Simulation summary

PBEsol run on bcc Fe in Im-3m finished: bulk modulus = 223 GPa [experiment: bulk modulus = 172 GPa (bcc)]
PET-MAD-S 1.6 (machine-learned potential) run on SiZr5N6 in #12 finished: bulk modulus = 215 GPa
PBEsol run on platinum in #225 finished: bulk modulus = 285 GPa [experiment: bulk modulus = 278.3 GPa (fcc)]
MACE-MPA-0 (machine-learned potential) run on Ta3Fe3S8 in R-3m finished: bulk modulus = 69 GPa
EAM (force field) run on FePtNi3 in #107 finished: bulk modulus = 164 GPa
MACE-MPA-0 (machine-learned potential) run on MgAg2SiS4 in #1 finished: bulk modulus = 55 GPa
PBEsol run on mercury telluride in #119 finished: bulk modulus = 42 GPa [experiment: HgTe (4-coordinated): bulk modulus = 42.3 GPa]
MACE-MPA-0 (machine-learned potential) run on Ga5AlAs3Sb3 in #156 finished: bulk modulus = 54 GPa
CHGNet 0.3.0 (machine-learned potential) run on NiMgTi2O6 in R3 finished: bulk modulus = 144 GPa
PBEsol run on HfNF in F-43m finished: bulk modulus = 226 GPa
r2SCAN+rVV10 run on titanium monoxide in #221 finished: bulk modulus = 227 GPa
Stillinger-Weber (force field) run on Cd5Hg5S2Se8 in #8 finished: bulk modulus = 55 GPa